Simulation summary

low-density amorphous InGaZnO$_{4}$ (4.75 g/cm³), O atom (bonded to 1 In, 1 Ga and 2 Zn; 3.98 Å from the defect) at interstitial H (charge -1; as a hydroxyl; nearest metals Ga at 2.4 Å, Zn at 2.6 Å, In at 2.6 Å, Ga at 3.0 Å and Ga at 3.1 Å); LAK on r²SCAN geometries (remark: such values missed their lab check; a learned potential made the glass; metals trap two of the electrons, and in HSE06 such forms are almost never as stable as charge +1; includes a lasting rearrangement of the glass; the sign means little, as η is near 1); ¹⁷O C_Q -1.63 MHz